With DFT (r2SCAN), we obtain for Ti5Ru6Zn (space group Immm) (remark: metallic, and in good metals electrons carry most of the heat) a ratio of bulk modulus to shear modulus of 2.18, a longitudinal wave velocity of 6.41 km/s, a transverse acoustic velocity of 3.42 km/s, a mean sound velocity v_m of 3.82 km/s, a Debye temperature T_D of 469 K and a lower limit of lattice thermal conductivity of 1.3 W m⁻¹ K⁻¹.

Calculations on orthorhombic Ru5Sc6 (space group #71) with DFT (r2SCAN) (remark: metallic, and in good metals electrons carry most of the heat) yield a ratio of bulk modulus to shear modulus of 3.30, a longitudinal wave velocity of 5.10 km/s, a transverse acoustic velocity of 2.37 km/s, a mean sound velocity v_m of 2.67 km/s, a Debye temperature T_D of 305 K and a lower limit of lattice thermal conductivity of 0.81 W m⁻¹ K⁻¹.

With DFT (r2SCAN), we obtain for monoclinic SrGeV2O8 (space group #15) a ratio of bulk modulus to shear modulus of 1.84, a longitudinal wave velocity of 5.64 km/s, a transverse acoustic velocity of 3.16 km/s, a mean sound velocity v_m of 3.52 km/s, a Debye temperature T_D of 438 K and a lower limit of lattice thermal conductivity of 1.2 W m⁻¹ K⁻¹.

Calculations on orthorhombic Zn11Tb3 (space group #71) with DFT (r2SCAN) (remark: metallic, and in good metals electrons carry most of the heat) yield a ratio of bulk modulus to shear modulus of 1.93, a longitudinal wave velocity of 4.21 km/s, a transverse acoustic velocity of 2.33 km/s, a mean sound velocity v_m of 2.60 km/s, a Debye temperature T_D of 298 K and a lower limit of lattice thermal conductivity of 0.73 W m⁻¹ K⁻¹.

With DFT (r2SCAN), we obtain for cubic Cu6CaO8 (space group #225) (remark: metallic, and in good metals electrons carry most of the heat) a ratio of bulk modulus to shear modulus of 3.10, a longitudinal wave velocity of 6.50 km/s, a transverse acoustic velocity of 3.09 km/s, a mean sound velocity v_m of 3.48 km/s, a Debye temperature T_D of 442 K and a lower limit of lattice thermal conductivity of 1.3 W m⁻¹ K⁻¹.

With DFT (r2SCAN), we obtain for orthorhombic Ni3Zr2Si5 (space group #72) (remark: metallic, and in good metals electrons carry most of the heat) a ratio of bulk modulus to shear modulus of 2.86, a longitudinal wave velocity of 6.56 km/s, a transverse acoustic velocity of 3.20 km/s, a mean sound velocity v_m of 3.60 km/s, a Debye temperature T_D of 447 K and a lower limit of lattice thermal conductivity of 1.3 W m⁻¹ K⁻¹.

With r2SCAN+rVV10, we obtain for cubic In5CuSe8 (space group #216) a ratio of bulk modulus to shear modulus of 3.12, a longitudinal wave velocity of 3.95 km/s, a transverse acoustic velocity of 1.87 km/s, a mean sound velocity v_m of 2.11 km/s, a Debye temperature T_D of 214 K and a lower limit of lattice thermal conductivity of 0.50 W m⁻¹ K⁻¹.

With r2SCAN+rVV10, we obtain for orthorhombic SnSrBa2O (space group #74) (remark: metallic, and in good metals electrons carry most of the heat) a ratio of bulk modulus to shear modulus of 1.49, a longitudinal wave velocity of 3.94 km/s, a transverse acoustic velocity of 2.34 km/s, a mean sound velocity v_m of 2.59 km/s, a Debye temperature T_D of 247 K and a lower limit of lattice thermal conductivity of 0.49 W m⁻¹ K⁻¹.